{"formula": "Ir3SeSTe4", "sg": "Cm", "xc": "DFT (LDA)", "remark": "doubtful: it includes the strain energy of another functional's geometry", "energy of mixing from Ir3Se2Te4 and Ir3S2Te4 in the C2/m structure [meV/atom]": 0.724}